- MgO5Sr4 in #139: DFT (PBEsol) mean electron mass 0.57 m_e